Compound & Space group & Case & Functional & Result & measured \\
\hline
Sr$_{2}$GeSe$_{4}$ & No. 11 & - & r2SCAN+rVV10 & D$_{calc}$ 4.74 g/cm³; ΔE vs. competing phases 13 meV atom⁻¹; E$_{coh}$ per atom 4.17 eV atom⁻¹ & Sr2GeSe4 (orthorhombic, Ama2): density 4.66 g/cm³ (calculated from lattice parameters) \\
Mg$_{2}$GeO$_{4}$ (magnesium orthogermanate) & No. 62 & - & DFT-r2SCAN & formation energy per atom -2.5 eV atom⁻¹ & - \\
Hf$_{4}$CuN$_{2}$(130) slab & No. 63 & - & DFT-r2SCAN & work function 3.7 eV & - \\
HfTa$_{2}$Te$_{6}$ & No. 12 & - & vdW-DF-cx & volume 27 Å³ per atom & - \\
Y$_{4}$Sb$_{3}$Se(01$\bar{1}$8) slab & No. 166 & - & DFT-r2SCAN & work function 3.5 eV & - \\
KAg2SbS4 & P3221 & - & r2SCAN+rVV10 & calculated E$_{g}$ 1.0 eV & - \\
CaLu$_{2}$O$_{4}$ & No. 62 & - & DFT-r2SCAN & total magnetic moment per atom 0.0 μ_B/atom & - \\
Hf$_{6}$CN$_{5}$ & No. 12 & neutral vacancy on the N sublattice, in the nitrogen-rich limit & DFT-r2SCAN & E$_{f}$ 3.5 eV & - \\
Sb(TeO$_{3}$)Cl & No. 62 & - & DFT-HSE06 & calculated E$_{g}$ 4.5 eV & - \\
V$_{2}$Te$_{2}$O$_{9}$ & No. 43 & - & DD-r2SCANH with spin-orbit coupling & DD-r²SCANH direct–fundamental gap difference E$_{g}$,dir − E$_{g}$ 0.00 eV & - \\
Lu$_{2}$IrIn & No. 123 & - & r2SCAN+rVV10 & D$_{calc}$ 12.68 g/cm³; ΔE vs. competing phases 15 meV atom⁻¹; E$_{coh}$ per atom 5.66 eV atom⁻¹; total density of states (TDOS) at E$_{F}$ 0.52 per eV per atom & - \\
TbCoC2 & Amm2 & neutral C vacancy, C-rich & DFT-r2SCAN & E$_{f}$ 1.7 eV & - \\
FeV2O6 & P-1 & - & r2SCAN+U & modulus of elasticity in shear 48 GPa; E 123 GPa & - \\
Y$_{2}$Ag(110) slab & No. 139 & - & DFT-r2SCAN & ΔE$_{ads}$ of undissociated CH$_{4}$ at the r²SCAN level -0.06 eV & - \\
Ni$_{13}$Pt$_{2}$ & No. 2 & - & DFT-r2SCAN & volume 12 Å³ per atom & - \\
Al$_{15}$RuW$_{8}$O$_{48}$ & No. 149 & - & DFT-HSE06 & calculated E$_{g}$ 2.0 eV & - \\